{"compound": "AgLi2PS4", "space_group": "I-42m, no. 121", "system": "+4.5% shear strain between [100] and [001]", "method": "DFT-HSE06", "lowest Γ-point phonon frequency excluding acoustic modes (imaginary reported as negative) [1/cm]": 54.18}
{"compound": "Ti2AgAl3", "space_group": "R-3m", "method": "SevenNet-0 (machine-learned potential)", "lowest Γ-point phonon frequency excluding acoustic modes (imaginary reported as negative) [1/cm]": 54.72}
{"compound": "Mg2AgInSe4", "space_group": "I-42m, no. 121", "system": "+1.5% biaxial strain in the (100) plane", "method": "DFT-HSE06", "lowest Γ-point phonon frequency excluding acoustic modes (imaginary reported as negative) [1/cm]": 50.01}
{"compound": "Cs2SeI4", "space_group": "I4/mmm", "system": "+2.4% biaxial strain in the (001) plane, other dimensions held", "method": "CHGNet 0.3.0+D3(BJ) (machine-learned potential)", "lowest Γ-point phonon frequency excluding acoustic modes (imaginary reported as negative) [1/cm]": -27.27}
{"compound": "Zr3SeS5", "space_group": "R3", "system": "-0.5% biaxial strain in the (0001) plane", "method": "rVV10", "lowest Γ-point phonon frequency excluding acoustic modes (imaginary reported as negative) [1/cm]": 59.87}
{"compound": "AgYSn2", "space_group": "P4/mmm, no. 123", "system": "on the lattice of MgYSn2", "method": "DFT-r2SCAN", "lowest Γ-point phonon frequency excluding acoustic modes (imaginary reported as negative) [1/cm]": 50.91}
{"compound": "mercury(II) telluride", "space_group": "P4_2/mnm, no. 136", "system": "+1.5% biaxial strain in the (001) plane, other dimensions held", "method": "Stillinger-Weber (force field)", "lowest Γ-point phonon frequency excluding acoustic modes (imaginary reported as negative) [1/cm]": 19.26}
{"compound": "In4Ga3AlAs8", "space_group": "P-4m2", "method": "DFT-r2SCAN", "lowest Γ-point phonon frequency excluding acoustic modes (imaginary reported as negative) [1/cm]": 36.54, "directionally averaged lattice thermal conductivity κ_L at 300 K [W/m·K]": 17.52, "lattice contribution to the thermal conductivity normal to the c axis at 300 K [W/m·K]": 19.88, "c-axis phonon thermal conductivity κ_ph at T = 300 K [W/m·K]": 12.82, "Tr(κ_L)/3 at 300 K with zero isotopic mass variance [W/m·K]": 17.60}